DFT results

In-Ga-Zn oxide (amorphous, 3:1:1 metal atomic ratio), In atom (bonded to 6 O; 3.73 Å from the defect) at an O vacancy holding two H (charge +2; as one H on metal and a hydroxyl; the missing O was bonded to 4 In; nearest metals In at 2.1 Å, In at 2.5 Å, In at 2.6 Å, In at 3.1 Å and In at 3.7 Å)
functional: r²SCAN
remark: such values missed their lab check, which had only other elements; a learned potential made the glass
¹¹⁵In nuclear quadrupole coupling constant (C_Q): -188 MHz
asymmetry η_Q of the quadrupole coupling tensor: 0.62